Computed values

| crystal | symmetry | case | method | remark | result |
|---|---|---|---|---|---|
| monoclinic hafnium oxide | P2<sub>1</sub>/c, #14 | interstitial H atom complexed with Sc substituting for Hf, charge -1, spin 1/2, about C1 symmetry | PBEsol on HSE06 geometries | this charge is never the stable one | net spin on all the H atoms 0.15 electrons; net spin on all the Hf atoms 0.50 electrons; net spin on all the O atoms 0.33 electrons; net spin on all the Sc atoms 0.02 electrons |
| zincblende indium phosphide | - | interstitial H atom, charge 0, spin 1/2, about C3v symmetry | DD-PBE0 on HSE06 geometries | this charge is never the stable one | net spin on all the H atoms 0.11 electrons; net spin on all the In atoms 0.48 electrons; net spin on all the P atoms 0.40 electrons |